{"formula": "bare NiAl(110)", "case": "surface Ni atom (bonded to H, 6 Al and 4 Ni, and to Si of the adsorbate; 0.1 Å above the adsorbate-free surface's top heavy atom; one of 2 alike) beside intact adsorbed SiH3Cl, coverage 1.08 per nm²", "xc": "r2SCAN+rVV10", "remark": "partly dissociated, with a bond stretched by over 18%; at best metastable, as a reacted form is lower", "nickel–hydrogen bond length [angstrom]": 1.53, "shortest Ni-Al bond distance [angstrom]": 2.51, "largest bond length d(Ni–Al) [angstrom]": 2.57, "d_min(Ni–Ni) [angstrom]": 2.80, "largest bonded Ni–Ni distance [angstrom]": 2.96, "d(Ni–Si_ads) [angstrom]": 2.27}
{"formula": "clean (010)-oriented NiSi surface (Pnma convention, b shorter than a and c)", "case": "surface Ni atom (bonded to H and 5 Si, and to Al of the adsorbate; 0.2 Å above the adsorbate-free surface's top heavy atom) beside intact adsorbed AlH3(NMe3), coverage 0.89 per nm²", "xc": "r2SCAN+rVV10", "remark": "the thin slab distorts; the surface is metastable, as it has a lower form; at best metastable, as a reacted form is lower", "nickel–hydrogen bond length [angstrom]": 1.60, "shortest Ni-Si bond distance [angstrom]": 2.35, "largest bond length d(Ni–Si) [angstrom]": 2.62, "d(Ni–Al_ads) [angstrom]": 2.30}